ordered Mg₀.₂Hg₀.₈Se₀.₂Te₀.₈ (No. 44), under 2 GPa
functional: hybrid DFT (HSE06)
computed band gap Eg: 0.45 eV

CdScCsF₆ (No. 149)
functional: evGW0@r2SCAN
computed band gap Eg: 9.47 eV